compound; symmetry; theory; result
ordered In0.25Ga0.75Se; P3m1; r2SCAN+D3(BJ); frequency of the lowest Γ-point optical mode (negative values denote imaginary frequencies) 18.37 1/cm
Eu4NiGa12; Im-3m; PBE+U; net spin moment 0.0 μB/atom